crystal; symmetry; case; functional; remark; result
the reactant complex of the gas-phase oxygen transfer Ru(chd)(CO)2 + N2O → RuO(chd)(CO)2 + N2; -; "singlet; chd: 1,3-cyclohexadiene"; ωB97X-D3(BJ); -; "N-O distance (bond that the reaction breaks) 1.18 Å; N-O Mayer bond order (bond that the reaction breaks) 1.85; Ru-O distance (bond that the reaction forms) 4.43 Å; Ru-O Mayer bond order (bond that the reaction forms) 0.00"
gaseous TaOI; -; name: iodooxotantalum; binary-encounter-Bethe (BEB) theory on Hartree-Fock orbitals with an ωB97M-V threshold; "not checked against measurements; Hartree-Fock's electronic state may differ from DFT's; a ground state's spin is unsure"; "total electron-impact ionization cross section at 8 eV 0.0138 Å²; total electron-impact ionization cross section at 10 eV 0.351 Å²; total electron-impact ionization cross section at 12 eV 1.17 Å²; total electron-impact ionization cross section at 15 eV 3.06 Å²; total electron-impact ionization cross section at 20 eV 5.85 Å²; total electron-impact ionization cross section at 30 eV 8.94 Å²"
α-bismuth telluride; -; Bi-site Cr (Cr_Bi), chemical potentials referenced to the elemental phases; rev-vdW-DF2 with HSE06 band edges; not checked against measurements; "formation energy with Fermi level in mid gap 0.60 eV; most stable charge with Fermi level in mid gap 0.00 e"
Σ55 (9-52)[11-2] symmetric tilt grain boundary in bcc Ta; -; -; r²SCAN; "not checked against measurements; may depend on the cell's size"; work of separation to the crystal's plain, relaxed faces 4.31 J/m²
Ni adatom on a freestanding 1T-phase HfS2 monolayer; -; -; HSE06; such sites, shapes and spins missed their lab check; "net spin moment (charge +2) 2 μB; distance from the Ni atom to its nearest neighbour, S (charge +2) 2.24 Å; height of the Ni atom above the sheet's outer atomic plane (charge +2) 1.03 Å; Bader charge of the Ni atom (charge +2) 0.92 e; net spin moment (charge +1) 1 μB; distance from the Ni atom to its nearest neighbour, S (charge +1) 2.23 Å"
gaseous SnH(NH2)3⁺; -; doublet, cation of: triamidohydridotin; ωB97X-D3(BJ); -; "Sn-H distance (center to ligand) 1.676 Å; shortest Sn-N distance (center to ligand) 1.962 Å; longest Sn-N distance (center to ligand) 2.247 Å; smallest H-Sn-N angle 99 degrees; largest H-Sn-N angle 121 degrees; smallest N-Sn-N angle 94 degrees"
cubic carbon; Fd-3m; substitutional O (O_C), -1 charge state with 1 unpaired e⁻; r²SCAN; rough, as its spin state depends on the k-points; displacement of O from the lattice site 0.40 Å
gas-phase reaction Cu(acac) + H2 → CuH2(acac); -; acac: acetylacetonate; PW6B95-D3(BJ)//ωB97X-D3(BJ); "the same calculation in ωB97M-V missed its lab check on transition metals' reaction enthalpies; a species has a lower, rearranged form; a species is a high-lying triplet, not what would really form"; reaction enthalpy at 298 K 244.3 kJ/mol